the aqueous cleavage of the Hf-N bond of Hf(OH)3-NH2 (a cluster model of the oxidised surface of a nitride of Hf) by H2O2 (keeping its O-O bond), 3 further explicit waters, etchant at 1 mol/L, a path on which the metal first binds the new group | LC-ωPBE-D3(BJ)/SMD//B3LYP-D4 (remark: this method missed its lab check; the change with temperature is unreliable; the metal has fewer neighbors than in many solids, so may react far more easily than its film; the metal may hold too few waters; ωB97M-V's barriers on metals are below measured ones) | log10 of the per-bond transition state theory rate in s⁻¹ at 80 °C in 1 M etchant: 4.8
the aqueous cleavage of the Si-O bond of Si(OH)F2-OSiH3 (a cluster model of SiO2) by water (helped by NH3), 3 further explicit waters, etchant at 1 mol/L, associative path | LC-ωPBE-D3(BJ)/SMD//B3LYP-D4 (remark: this method missed its lab check; the change with temperature is unreliable) | log10 of the per-bond transition state theory rate in s⁻¹ at 80 °C in 1 M etchant: 3.2